Formula; Case; Theory; Newly formed O–H bond distance in the product state [angstrom]
α-cristobalite SiO2(101) at a single-silanol coverage of 4.9 groups/nm²; "etch step (*O)Si(OH)3 + H2O(g) → *OH + Si(OH)4(g) (H2O breaking the last Si-O back bond; once the site has reacted with 2 H2O), 1.63 nm² surface cell"; r²SCAN+rVV10; 0.97